Simulation summary

According to HSE06, Mn on Ga's site next to Si on Ga's site in wurtzite GaN (P63mc) (charge +1, spin 2, about Cs symmetry, nucleus: Ga with 4 N at 1.94 to 1.96 Å, 3.16 Å from the atom with the most spin, mean of 2 alike) has a quadrupole coupling eQVzz/h of ⁶⁹Ga of 3.16 MHz, a field-gradient asymmetry η of 0.83, a net spin on the atom (in its Voronoi cell) of 0.009 electrons, a net s spin on the atom (in its PAW sphere) of 0.003 electrons, a net p spin on the atom (in its PAW sphere) of 0.004 electrons and a net d spin on the atom (in its PAW sphere) of 0.002 electrons.